4H-SiC, complex of a chlorine atom occupying a carbon lattice site and interstitial fluorine, 4H polytype, charge +1, spin 1/2, on the hexagonal site of C, about C1 symmetry, nucleus: C with 4 Si at 1.84 to 1.91 Å, 1.84 Å from the atom with the most spin
functional: hybrid DFT (HSE06)
A(¹³C) principal value (smallest in magnitude): 24.0 MHz
A(¹³C) principal value (second largest in magnitude): 24.1 MHz
principal ¹³C hyperfine coupling constant of largest magnitude: 27.7 MHz
core contribution to A_iso(¹³C): 0.77 MHz

diamond (C), substitutional technetium, charge +1, spin 1, about Td symmetry, nucleus: C with 4 C at 1.52 to 1.54 Å, 5.06 Å from the atom with the most spin, mean of 12 alike
functional: hybrid DFT (HSE06)
A(¹³C) principal value (smallest in magnitude): 0.43 MHz
A(¹³C) principal value (second largest in magnitude): 0.54 MHz
principal ¹³C hyperfine coupling constant of largest magnitude: 0.99 MHz
core contribution to A_iso(¹³C): -0.04 MHz